[ωB97X-D3(BJ)] metathesis reaction RuHF4 + SiH4 → RuH2F3 + SiH3F in the gas phase (remark: a species has a lower, rearranged form; a species is a high-lying doublet, not what would really form): d(Ru–H) of the new bond in the first product = 1.53 Å, Mayer bond index for the Ru-H bond formed in the first product = 0.94, q_Hirshfeld(Ru) in product 1 = 0.71 e